We ran HSE06 on a NiRh₈(110) slab [I4/mmm, tetragonal] (22.5 Å film) and found that its calculated electronic band gap is 0.00 eV.
When Re₄YSi₂ [P4₂/mnm, tetragonal] is calculated with HSE06, the calculated electronic band gap is 0.00 eV.
When a NiPdGe(101̄0) slab [P6̄2m, hexagonal] (16.1 Å film) is calculated with r2SCAN, the calculated electronic band gap is 0.00 eV.
We ran HSE06 on an ε-HFeO₂(100) slab (8.3 Å film) and found that its calculated electronic band gap is 2.56 eV.